DFT results

## NiCu4Zn4 in I4/mmm
r²SCAN results
compression modulus: 137 GPa

## ZrNbN in P4/nmm
r²SCAN results
compression modulus: 208 GPa

## GeHfO6Sr2 in P4/mmm
r²SCAN results
compression modulus: 178 GPa

## Ti2VPtN in P4/mmm
r²SCAN results
compression modulus: 218 GPa